Au<sub>4</sub>Sc<sub>3</sub>Ge<sub>2</sub>Si<sub>2</sub> (space group Immm)
functional: r2SCAN
field gradient Vzz (Au): -8.40 ×10²¹ V/m²
field gradient's asymmetry (Au): 0.29
quadrupole coupling size (Au): 111 MHz
highest NQR line (Au): 56.3 MHz
field gradient Vzz (Ge): 5.58 ×10²¹ V/m²